Computed values

Rh6GaAl5 (Cmmm) by r2SCAN => electrons per atom (filled shells, Rh 4d) 8.5, band centre from the Fermi level (filled shells, Rh 4d) -3.58 eV, electrons per atom (filled shells, Ga 4s) 0.9, band centre from the Fermi level (filled shells, Ga 4s) -8.59 eV, electrons per atom (filled shells, Ga 4p) 2.1, band centre from the Fermi level (filled shells, Ga 4p) -4.96 eV
SrAgSi (I$\bar{4}$m2) by r2SCAN => electrons per atom (filled shells, Ag 4d) 9.8, band centre from the Fermi level (filled shells, Ag 4d) -5.22 eV, electrons per atom (filled shells, Si 3p) 3.5, band centre from the Fermi level (filled shells, Si 3p) -2.43 eV
CaIrGaSn (Amm2) by r2SCAN => electrons per atom (filled shells, Sn 5s) 1.4, band centre from the Fermi level (filled shells, Sn 5s) -7.68 eV, electrons per atom (filled shells, Sn 5p) 2.9, band centre from the Fermi level (filled shells, Sn 5p) -3.22 eV
BaSrZrSnO$_{6}$ (F$\bar{4}$3m) by r2SCAN => electrons per atom (filled shells, Sn 5p) 0.9, band centre from the valence band top (filled shells, Sn 5p) -3.70 eV, electrons per atom (filled shells, O 2p) 5.1, band centre from the valence band top (filled shells, O 2p) -1.76 eV
Mg5Sn3 (Cmmm) by r2SCAN => electrons per atom (filled shells, Sn 5s) 1.8, band centre from the Fermi level (filled shells, Sn 5s) -7.40 eV, electrons per atom (filled shells, Sn 5p) 4.0, band centre from the Fermi level (filled shells, Sn 5p) -2.52 eV
C15H17N3O (P-1) by r2SCAN+rVV10 => electrons per atom (filled shells, C 2p) 2.8, band centre from the valence band top (filled shells, C 2p) -4.99 eV, electrons per atom (filled shells, H 1s) 0.7, band centre from the valence band top (filled shells, H 1s) -5.48 eV, electrons per atom (filled shells, O 2p) 4.6, band centre from the valence band top (filled shells, O 2p) -3.74 eV
Co$_{2}$NiZn (P4mm) by r2SCAN => electrons per atom (filled shells, Co 3d) 7.8, band centre from the Fermi level (filled shells, Co 3d) -2.81 eV, electrons per atom (filled shells, Ni 3d) 8.9, band centre from the Fermi level (filled shells, Ni 3d) -2.13 eV, electrons per atom (filled shells, Zn 3d) 10, band centre from the Fermi level (filled shells, Zn 3d) -7.63 eV
AgBi$_{3}$O$_{2}$(PO$_{4}$)$_{2}$ (P1) by r2SCAN => electrons per atom (filled shells, Ag 4d) 9.9, band centre from the valence band top (filled shells, Ag 4d) -1.64 eV, electrons per atom (filled shells, Bi 6s) 1.8, band centre from the valence band top (filled shells, Bi 6s) -8.75 eV, electrons per atom (filled shells, Bi 6p) 1.3, band centre from the valence band top (filled shells, Bi 6p) -4.59 eV